Calculated properties

DFT (PBEsol) gives copper monoxide in P4₂/mmc, #131 (+2.4% (001) biaxial strain, out-of-plane dimension fixed) a density of states within about 0.2 eV of the Fermi energy of 0.545 states/eV per atom, a ⟨vF⟩ of 3.064 10⁵ m/s, an energy difference ΔE with respect to the unstrained lattice of 10.61 meV/atom and a half-trace of the in-plane stress tensor (compression negative) of 6.659 GPa.